DFT results

r2SCAN gives HfIr [P4/mmm] a density of states within about 0.2 eV of the Fermi level of 0.690 states/eV per atom, a mean Fermi velocity of 5.279 10⁵ m/s, a shear modulus (Hill average) of 72.05 GPa, a Young's modulus (Hill average) of 195.2 GPa, an elastic constant C11 of 321.0 GPa and an elastic constant C12 of 145.4 GPa.
SCAN+rVV10 predicts that ordered Cr3Sn0.5Si0.5 [R-3] has a density of states within about 0.4 eV of the Fermi level of 0.811 states/eV per atom.
PBEsol predicts that TaNi2 [Fd-3m] has a Poisson's ratio (Hill average) of 0.308, a longitudinal speed of sound in a polycrystal of 5.470 km/s, a transverse speed of sound in a polycrystal of 2.883 km/s and an elastic Debye temperature of 413.7 K.
HSE06 gives ordered Mg0.5Zn0.5S [Cc] a formation energy of -1.24 eV/atom.